Simulation summary

Q: What does r2SCAN ΔSCF on r2SCAN+rVV10 geometries give for a surface Ni atom (bonded to 4 Si, and to C and Ni of the adsorbate; 0.3 Å above the adsorbate-free surface's top heavy atom) beside intact adsorbed Ni(CO)4 on bare NiSi(010), in the setting Pnma, whose b is the shortest axis (coverage 0.89 per nm²) (remark: its lab check passed, but had no case like this; the thin slab distorts; the surface is metastable, as it has a lower form; partly dissociated, with a bond stretched by over 18%; at best metastable, as a reacted form is lower)?
A: The Ni 2p3/2 chemical shift referenced to the substrate's own Ni 2p3/2 line is 0.05 eV, the initial-state Ni 2p3/2 chemical shift referenced to the substrate signal is -0.01 eV and the final-state contribution to the Ni 2p3/2 core-level shift relative to the substrate peak is 0.06 eV.